Computed values

| crystal | symmetry | case | theory | tensile surface stress τ averaged over in-plane directions [N/m] |
|---|---|---|---|---|
| La$_{3}$ScTe$_{6}$Y$_{2}$ | C2/m | (001) face, terminated by half a layer of Sc, with Te beneath | r²SCAN+rVV10 | 0.4 |
| HfNb5C4 | C2/m | (20-1) surface, ending in half a plane of Nb over Nb and 2 C | DFT (r2SCAN) | 2.5 |
| LiLaBi2 | P4/nmm | (100) surface, ending in LiLaBi2 over LiLaBi2 | r²SCAN+rVV10 | 0.1 |
| CuGe$_{2}$Hf | P4/nmm | (100) face, CuGe2Hf-terminated, with CuGe2Hf beneath | DFT (r2SCAN) | 1.2 |
| Sb$_{2}$S$_{3}$ (diantimony trisulfide) | C2/m | (100) face, S-terminated, with Sb and 2 S beneath | r²SCAN+rVV10 | 0.3 |
| Fe$_{3}$Ge | Pm-3m | (110) face, terminated by half a layer of Fe, with FeGe beneath | DFT (r2SCAN) | 2.1 |
| U2SbN2 | I4/mmm | (001) surface, ending in half a plane of Sb over U | DFT (r2SCAN) | -0.2 |
| AsB$_{2}$P | P-4m2 | (001) face, terminated by half a layer of As, with B beneath | DFT (r2SCAN) | 2.5 |